Simulation summary

a mean-field microkinetic model on r2SCAN+rVV10//rev-vdW-DF2 (worse than guessing on published processes) predicts that thermal-mode ALD Ir on Ir(111) (precursor: Ir(2,4-pentanedionate)(CO)2, co-reactant: (CH3)2NNH2) (doses: 10 Pa for 2 s then 100 Pa for 10 s, with 5 s purges, acac: acetylacetonate) (remark: this model missed its lab check; the model has no sink for the precursor's carbon, so any that stays limits growth; no growth of Ir, with solid C favoured; that may be false, as this functional puts deposition too far uphill) has a net growth per cycle (GPC) of Ir at 200 °C of 0.12 atoms/nm².